DFT results

PET-OMat-S (machine-learned potential) gives rhombohedral Ce2NAs (No. 166) a V/N of 20.7 Å^3/atom.